## amorphous Ga-Zn oxide (Ga:Zn = 1:1), O atom (of a hydroxyl; neighbours Zn at 1.92 Å (which has 4 O), Zn at 2.11 Å (4 O), Zn at 2.21 Å (4 O); H at 0.976 Å; 0.98 Å from the defect) at interstitial H (charge +1; as a hydroxyl; nearest metals Zn at 2.4 Å, Zn at 2.4 Å, Zn at 2.4 Å, Zn at 2.7 Å and Ga at 2.7 Å), 1 eV broadening, energy scale calibrated to ZnO's measured peak
LAK with a full core hole on r2SCAN geometries results
remark: such values missed their lab check; a learned potential made the glass
O K-edge XANES onset energy at σ = 0.25 Mb: 533.68 eV
spectral centroid Ec of the oxygen K-edge absorption in the range 528 to 548 eV: 539.16 eV
photon energy of the 1st of 3 absorption maxima at the oxygen K edge: 535.8 eV
energy of the 2nd of 3 peaks in the O K-edge XANES: 538.3 eV
O K-edge XANES peak position (peak 3 of 3): 542.9 eV